Simulation summary

## pristine Ru(0001), reaction Ru(dmbd)(CO)3 → Ru(dmbd)(CO)2* + CO* (Ru(dmbd)(CO)3 = tricarbonyl(2,3-dimethylbutadiene)ruthenium) at a full inhibitor layer of aniline (bound by aniline → C6H6N* + ½ H2; 1.9 per nm²), less one molecule per cell,, 1.57 nm² surface unit cell
optB88-vdW//r²SCAN+rVV10 results
remark: not checked against measurements
reaction energy to the adsorbed products, relative to the separated reactants: -4.04 eV

## the reaction Al(N(CH3)2)(CH3)2* → Al(CH3)2* + N(CH3)2* on Mo(111)
RPBE//rev-vdW-DF2 results
remark: this method puts whole depositions too far uphill
ΔEr (each adsorbed species calculated separately): 0.20 eV

## reaction MoH2Cp2* → MoHCp2* + H* on Si-terminated hexagonal MoSi2(10-11)
RPBE//rev-vdW-DF2 results
remark: this method puts whole depositions too far uphill; the surface itself rearranges
ΔEr (each adsorbed species calculated separately): -0.28 eV

## clean TiN(100) surface, reaction [C5H7O2]* + TiCl4 → Cl* + [C5H7O2]TiCl3* at a full inhibitor layer of acetylacetone (enol) (bound by Hacac → C5H7O2* + ½ H2; 3.4 per nm²), less one molecule per cell,, 1.78 nm² surface unit cell
r²SCAN+rVV10 results
remark: not checked against measurements
reaction energy to the adsorbed products, relative to the separated reactants: -1.39 eV

## reaction NH3* + O* → NH2* + OH* on Ni/Si-terminated NiSi(010) (axes b < a < c)
RPBE//rev-vdW-DF2 results
remark: not checked against measurements
ΔEr (each adsorbed species calculated separately): 0.16 eV

## β-Si3N4(0001) surface with OH and NH densities of 6.0 and 6.0 nm⁻², respectively, reaction O-H* + HfCp(NMe2)3 → O-Hf(C5H5)(NMe2)2* + HNMe2 (HfCp(NMe2)3 = (cyclopentadienyl)tris(dimethylamido)hafnium), 1.50 nm² surface unit cell
rev-vdW-DF2//r²SCAN+rVV10 results
remark: not checked against measurements; the gaseous product is hardly bound there; the slab has a lower form
reaction energy to the adsorbed products, relative to the separated reactants: -1.24 eV

## the reaction CH2CH* → C2H2* + H* on Al-terminated Al3Ta(110)
r²SCAN+rVV10//rev-vdW-DF2 results
remark: not checked against measurements
ΔEr (each adsorbed species calculated separately): 0.63 eV

## amorphous Si2N2O, reaction Si-N + HF → Si-F + H-N of one molecule with one Si-N bond, at one 1.76 Å bond picked for a low product, with the attacked Si bonded to 2 O and 2 N, and the leaving N to 3 Si at angles of 116° and 130° to the bond
PBE0-D3(BJ) on r²SCAN+rVV10 geometries results
remark: the same calculation in r2SCAN+rVV10 missed its lab check on reaction energies; a learned potential made the glass; the molecule splits at another bond first; the attacked bond doesn't fully break
reaction energy relative to the gas-phase molecule and the pristine glass (negative = exothermic): -1.40 eV